Calculated properties

formula; system; functional; remark; result
cluster of 3 Cu atoms on freestanding single-layer MoS2 with one S vacancy per 16 top-layer S sites; lowest-energy structure lying parallel to the surface; r²SCAN+rVV10; -; "shortest Cu-Cu distance within the cluster 2.33 Å; shortest distance to a surface S atom 2.30 Å; net Bader charge on the cluster 0.65 e; net Hirshfeld spin moment on the cluster 0.2 μB; adhesion energy against the free cluster frozen in this shape (positive if bound) 5.15 eV"
Cu_n (n = 2) on bare rutile-phase TiO2(110); lowest-energy structure lying parallel to the surface; r²SCAN+rVV10; depends on the slab's thickness; "shortest Cu-Cu distance within the cluster 2.34 Å; shortest distance to a surface O atom 2.02 Å; net Bader charge on the cluster 0.45 e; net Hirshfeld spin moment on the cluster 0.0 μB; adhesion energy against the free cluster frozen in this shape (positive if bound) 2.97 eV"
Cu_3/β-Si3N4(10-10) with surface NH2 and NH densities of 4.5 and 4.5 nm⁻², respectively; lowest-energy structure lying parallel to the surface; r²SCAN+rVV10; may include a change of the surface itself; "shortest Cu-Cu distance within the cluster 2.34 Å; shortest distance to a surface N atom 2.06 Å; net Bader charge on the cluster -0.06 e; net Hirshfeld spin moment on the cluster 0.6 μB; adhesion energy against the free cluster frozen in this shape (positive if bound) 2.99 eV"
4-atom cluster of copper on an α-cristobalite SiO2(101) slab terminated with 4.9 single silanols nm⁻²; lowest-energy 3D or upright configuration; r²SCAN+rVV10; -; "shortest Cu-Cu distance within the cluster 2.25 Å; shortest distance to a surface O atom 2.01 Å; net Bader charge on the cluster 0.06 e; net Hirshfeld spin moment on the cluster 0.0 μB; adhesion energy against the free cluster frozen in this shape (positive if bound) 2.03 eV"
Cu_6 adsorbed on pristine CoSi2(111) with an outermost Si-Co-Si trilayer; lowest-energy 3D or upright configuration; r²SCAN+rVV10; -; "shortest Cu-Cu distance within the cluster 2.36 Å; shortest distance to a surface Si atom 2.36 Å; net Bader charge on the cluster 0.12 e; net Hirshfeld spin moment on the cluster 0.0 μB; adhesion energy against the free cluster frozen in this shape (positive if bound) 14.45 eV"
2-atom Cu cluster on the clean buckled-dimer Si(100)-p(2×2) surface; lowest-energy 3D or upright configuration; r²SCAN+rVV10; "may include a change of the surface itself; an atom lies within the surface"; "shortest Cu-Cu distance within the cluster 2.55 Å; shortest distance to a surface Si atom 2.35 Å; net Bader charge on the cluster 0.07 e; net Hirshfeld spin moment on the cluster 0.0 μB; adhesion energy against the free cluster frozen in this shape (positive if bound) 4.90 eV"